Simulation summary

- CsBe$_{4}$As$_{3}$ [P4/mmm], uniaxial strain ε = +3% along [001]: r2SCAN meta-GGA mean electron mass 0.37 electron masses